α-cristobalite SiO2(101) with 4.9 single silanols per nm², surface O atom (bonded to H and Si, and to Hf of the adsorbate; level with the adsorbate-free surface's top heavy atom) beside the adsorbed product of the step Hf-O-H* + ZnEt2 → Hf-O-ZnEt* + C2H6 (earlier: HfCl4 binds at O-H and loses Cl as HCl, then H2O replaces the grafted group's Cl with OH, releasing HCl (three times)), coverage 0.61 per nm² by HSE06 ΔSCF on r2SCAN+rVV10 geometries (remark: its lab check passed, but had no case like this; the product may have lower forms) -> core-level O 1s binding energy (from the vacuum level of the adsorbate-free surface, calibrated to one measured line) 539.58 eV, core-level O 1s binding-energy shift (relative to the substrate's own line) 1.63 eV